First-principles data

Compound, Symmetry, System, Theory, Remark, Result, measured
tetragonal NbAs, I4₁md, -, DFT-r2SCAN, -, density 7.933 g cm⁻³; average nearest-neighbour interatomic distance 2.623 angstrom; lattice constant a 3.457 angstrom; cell parameter along the c axis 11.76 angstrom; average Nb-site bond length (6 nearest neighbors) 2.627 angstrom, "density 7.93 g/cm³ (tetragonal), a = 3.452, c = 11.68 Å (NbAs type)"
Bi2MoO6, I-42m, -, DFT-PBEsol, -, density 7.239 g cm⁻³; average nearest-neighbour interatomic distance 2.036 angstrom; lattice constant a 4.202 angstrom; cell parameter along the c axis 15.85 angstrom; average Bi-site bond length (6 nearest neighbors) 2.374 angstrom, "Bi2MoO6 (koechlinite, Pca21): density 8.29 g/cm³ (calculated from X-ray cell)"
rhombohedral Pb₄MgSe₃Te₂, R-3m, -, DFT-HSE06, -, density 7.563 g cm⁻³; average nearest-neighbour interatomic distance 3.050 angstrom; lattice constant a 4.356 angstrom; cell parameter along the c axis 53.93 angstrom; average Mg-site bond length (6 nearest neighbors) 2.880 angstrom, -
MoNb2Se3Te3, P3m1, -, r2SCAN+rVV10, -, density 6.866 g cm⁻³; average nearest-neighbour interatomic distance 2.670 angstrom; lattice constant a 3.538 angstrom; cell parameter along the c axis 20.11 angstrom; average Nb-site bond length (6 nearest neighbors) 2.653 angstrom, -
tetragonal TaPd₄Au₃, I4/mmm, -, DFT-r2SCAN, -, density 15.38 g cm⁻³; average nearest-neighbour interatomic distance 2.778 angstrom; lattice constant a 4.039 angstrom; cell parameter along the c axis 15.85 angstrom; average Ta-site bond length (12 nearest neighbors) 2.787 angstrom, -
SrRh2SiGe, I4mm, -, DFT-r2SCAN, -, density 7.073 g cm⁻³; average nearest-neighbour interatomic distance 2.563 angstrom; lattice constant a 4.152 angstrom; cell parameter along the c axis 10.73 angstrom; shortest distance between rhodium and a neighbouring atom 2.366 angstrom, -
orthorhombic Cu₃SbSe₄, Pmm2, -, DFT-r2SCAN, -, density 5.705 g cm⁻³; average nearest-neighbour interatomic distance 2.415 angstrom, Cu3SbSe4 (sphalerite): density 6 g/cm³ (experimental)
orthorhombic InGaBi₂, Amm2, -, DFT-PBEsol, -, density 7.236 g cm⁻³; average nearest-neighbour interatomic distance 2.787 angstrom; lattice constant a 9.222 angstrom; lattice constant b 9.199 angstrom; cell parameter along the c axis 13.04 angstrom, -
orthorhombic InB₃N₂P₂, Pmm2, -, r2SCAN+rVV10, -, density 3.487 g cm⁻³; average nearest-neighbour interatomic distance 1.713 angstrom; lattice constant a 3.065 angstrom; lattice constant b 6.692 angstrom; cell parameter along the c axis 5.508 angstrom; average P-site bond length (3 nearest neighbors) 1.803 angstrom, -
hexagonal W₄AuGeC₂, P-6m2, -, DFT-PBEsol, -, density 15.90 g cm⁻³; average nearest-neighbour interatomic distance 2.269 angstrom; lattice constant a 3.110 angstrom; cell parameter along the c axis 12.83 angstrom; average W-site bond length (3 nearest neighbors) 2.114 angstrom, -
cubic Fe₃Ga, Pm-3n, -, DFT-r2SCAN, -, density 8.045 g cm⁻³; average nearest-neighbour interatomic distance 2.373 angstrom; lattice constant a 4.610 angstrom; average Ga-site bond length (12 nearest neighbors) 2.577 angstrom, -
cubic LiZrCoSi, F-43m, -, DFT-PBEsol, -, density 5.926 g cm⁻³; average nearest-neighbour interatomic distance 2.564 angstrom; lattice constant a 5.921 angstrom; average Co-site bond length (8 nearest neighbors) 2.564 angstrom, -
LiPt3, Pm-3m, -, DFT-PBEsol, -, density 17.55 g cm⁻³; average nearest-neighbour interatomic distance 2.706 angstrom; lattice constant a 3.827 angstrom; average Li-site bond length (12 nearest neighbors) 2.706 angstrom, -
rhombohedral SrZnAsH, R-3m, -, DFT-r2SCAN, -, density 4.794 g cm⁻³; average nearest-neighbour interatomic distance 2.208 angstrom; lattice constant a 4.216 angstrom; cell parameter along the c axis 30.90 angstrom; average Sr-site bond length (6 nearest neighbors) 2.850 angstrom, -
rhombohedral Hf₃PtS₄Te₄, R3m, -, DFT-r2SCAN, -, density 7.037 g cm⁻³; average nearest-neighbour interatomic distance 2.571 angstrom; lattice constant a 7.698 angstrom; cell parameter along the c axis 18.89 angstrom; average Hf-site bond length (3 nearest neighbors) 2.489 angstrom, -
double perovskite Ba₂FeMoO₆, Fm-3m, "(110) biaxial strain, ε = -2.4%", DFT-r2SCAN, -, density 6.816 g cm⁻³; average nearest-neighbour interatomic distance 2.117 angstrom; shortest center-to-vertex distance in the Mo coordination polyhedron 1.932 angstrom; maximum first-shell Mo–neighbour separation r_max 1.950 angstrom; perpendicular strain ε_⊥ along the (110) normal 1.756 %, -
rhombohedral ZnMoO₃, R-3, -, DFT-PBEsol, -, density 6.576 g cm⁻³; average nearest-neighbour interatomic distance 1.984 angstrom; lattice constant a 4.894 angstrom; cell parameter along the c axis 15.29 angstrom; average Mo-site bond length (6 nearest neighbors) 2.030 angstrom, -
rhombohedral Lu₃MnFeSb₃O₁₄, R-3m, -, DFT-r2SCAN, not the ground state, density 7.653 g cm⁻³; average nearest-neighbour interatomic distance 2.016 angstrom; lattice constant a 7.340 angstrom; cell parameter along the c axis 17.09 angstrom; average Lu-site bond length (8 nearest neighbors) 2.398 angstrom, -
monoclinic Mg₂AgGaTe₃Se, Cc, -, DFT-HSE06, -, density 4.669 g cm⁻³; average nearest-neighbour interatomic distance 2.588 angstrom; lattice constant a 12.56 angstrom; lattice constant b 8.851 angstrom; cell parameter along the c axis 8.800 angstrom; conventional unit-cell parameter β 90.45 °, -
trigonal Ga₂SSe₂, P-3m1, -, r2SCAN+D3(BJ), -, density 5.185 g cm⁻³; average nearest-neighbour interatomic distance 2.496 angstrom; lattice constant a 3.645 angstrom; average Ga-site bond length (6 nearest neighbors) 2.569 angstrom, -
Pt3Co7, Amm2, -, DFT-PBEsol, -, density 13.90 g cm⁻³; average nearest-neighbour interatomic distance 2.503 angstrom; lattice constant a 3.634 angstrom; lattice constant b 3.629 angstrom; cell parameter along the c axis 18.08 angstrom; average Co-site bond length (12 nearest neighbors) 2.551 angstrom, -
orthorhombic ScRu₂BP, Cmcm, -, DFT-PBEsol, -, density 6.878 g cm⁻³; average nearest-neighbour interatomic distance 2.128 angstrom; lattice constant a 3.665 angstrom; lattice constant b 11.06 angstrom; cell parameter along the c axis 6.882 angstrom; average Sc-site bond length (4 nearest neighbors) 2.558 angstrom, -
In5N2Sb3, Cm, -, DFT-r2SCAN, -, density 6.267 g cm⁻³; average nearest-neighbour interatomic distance 2.435 angstrom; lattice constant a 13.65 angstrom; lattice constant b 4.162 angstrom; cell parameter along the c axis 10.38 angstrom; conventional unit-cell parameter β 119.6 °, -
orthorhombic ZrTa₃Zn₂, Fmm2, -, DFT-r2SCAN, -, density 12.24 g cm⁻³; average nearest-neighbour interatomic distance 2.661 angstrom; lattice constant a 5.054 angstrom; lattice constant b 9.082 angstrom; cell parameter along the c axis 9.042 angstrom; average Zn-site bond length (10 nearest neighbors) 2.696 angstrom, -